Calculated properties

La,W-codoped polar orthorhombic Hf0.5Zr0.5O2 (Pca2₁) with 12.5% La and 6.25% W on the cation sites, stress-free, one quasi-random Hf13Zr13La4W2O64 cell / hybrid DFT (HSE06) (remark: not checked against measurements) / VRH bulk modulus: 140 GPa / Hill-averaged shear modulus: 74 GPa
ZrO2:Ca (Pca2₁, 3.12% cation-site substitution, 1.56% of O sites vacant for charge balance), stress-free, one quasi-random Zr31CaO63 cell / DFT (LDA) (remark: not checked against measurements) / VRH bulk modulus: 220 GPa / Hill-averaged shear modulus: 102 GPa
Hf0.25Zr0.75O2:Y (Pca2₁, 12.5% cation-site substitution, 3.12% of O sites vacant for charge balance), stress-free, one quasi-random Zr21Hf7Y4O62 cell / DFT (r2SCAN) (remark: not checked against measurements; a more distorted form of the stress-free polar phase is lower) / VRH bulk modulus: 202 GPa / Hill-averaged shear modulus: 87 GPa
ZrO2:Cd (Pca2₁, 9.38% cation-site substitution, 4.69% of O sites vacant for charge balance), stress-free, one quasi-random Zr29Cd3O61 cell / r2SCAN+rVV10 (remark: not checked against measurements; the polar phase is strongly distorted) / VRH bulk modulus: 193 GPa / Hill-averaged shear modulus: 75 GPa
O-deficient orthorhombic Pca2_1 Hf0.25Zr0.75O2 with uncompensated vacancies on 4.69% of the O sites, stress-free, one quasi-random Zr24Hf8O61 cell / r2SCAN+rVV10 (remark: not checked against measurements) / VRH bulk modulus: 200 GPa / Hill-averaged shear modulus: 107 GPa
polar orthorhombic (Pca21) Hf0.5Zr0.5O2 with Cd on 6.25% of the cation sites and compensating vacancies on 3.12% of the O sites, stress-free, one quasi-random Hf15Zr15Cd2O62 cell / hybrid DFT (HSE06) (remark: not checked against measurements) / VRH bulk modulus: 204 GPa / Hill-averaged shear modulus: 99 GPa
Ga,Ta-codoped polar orthorhombic ZrO2 (Pca2₁) with 3.12% Ga and 3.12% Ta on the cation sites, stress-free, one quasi-random Zr30GaTaO64 cell / DFT (LDA) (remark: not checked against measurements) / VRH bulk modulus: 217 GPa / Hill-averaged shear modulus: 106 GPa
ZrO2:La (Pca2₁, 6.25% cation-site substitution, 1.56% of O sites vacant for charge balance), stress-free, one quasi-random Zr30La2O63 cell / DFT (PBEsol) (remark: not checked against measurements) / VRH bulk modulus: 193 GPa / Hill-averaged shear modulus: 92 GPa